First-principles data

reidite (ZrSiO4) in I41/a, no. 88 by r2SCAN => electronic contribution to the dielectric constant 4.22, vibrational part of the static dielectric constant 10.7, real part of the refractive index 2.06, Δn 0.011, sub-gap reflectivity R 0.119, α_e 7.31 Å³ per formula unit [experiment: ZrSiO4 (phase not stated): electronic permittivity = 3.8 (from refractive index squared); ZrSiO4 (zircon, I41/amd): refractive index = 1.923 (at 589 nm, approximate), size of the birefringence = 0.062 (at 589 nm, mean value, natural mineral)]